At the GLLB-SC level, Ge₂Si in I4̄m2 (ε_biax = +1% in the (110) plane) shows an electron effective mass of 0.27 m₀. At the PBEsol level, CaPbF₄ in R3̄m (+2% (0001) biaxial strain, out-of-plane dimension fixed) shows a calculated Eg of 4.54 eV. At the SCAN level, CsPbI2Br perovskite in P4/mmm shows an E_form of -1.36 eV atom⁻¹. At the PBE level, Cd₃Al in P4/mmm shows a crystal density of 7.071 g cm⁻³, an average nearest-neighbor distance ⟨dNN⟩ of 3.071 angstrom, an a-axis lattice constant of 3.090 angstrom, a unit cell dimension c of 8.962 angstrom and an avg. NN distance at the Cd site (12 neighbors) of 3.131 angstrom. According to HSE06@PBE, CaCd2ZnO4 in P3m1 has a calculated direct band gap of 1.799 eV. According to r2SCAN, BaSr₂Cl₆ in P6̄ (ε_biax = -4.5% in the (0001) plane) has a calculated Eg of 5.52 eV. At the RPBE level, PtNi7Ge2Si6 in Pm (+2.4% biaxial strain in the (010) plane) shows a DOS near EF (about ±0.4 eV) of 0.316 states/eV per atom. At the PBE+U level, HfV₂SnO₈ in I4̄2m shows a net magnetic moment μ of 0.17 μB/atom. At the PBEsol level, TaW2O8 in Amm2 (+1.6% uniaxial strain along [010], other dimensions held) shows an average nearest-neighbor distance ⟨dNN⟩ of 1.915 angstrom, a shortest O–X distance (X in the first shell) of 1.886 angstrom and a longest O bond length in the first coordination shell of 2.125 angstrom. At the PBEsol level, GaSBr in Pmmn (in the CrSBr lattice) shows a calculated Eg of 1.03 eV. At the r2SCAN level, ordered Ga₀.₂Al₀.₈P₀.₂As₀.₈ in R3m (ε_biax = +2% in the (0001) plane) (remark: without LO-TO splitting) shows a maximum zone-center phonon frequency (no LO-TO splitting) of 435 cm⁻¹. At the r2SCAN level, β-sodium disulfide (+3% (0001) biaxial strain, out-of-plane dimension fixed) shows an electron effective mass of 0.59 m₀.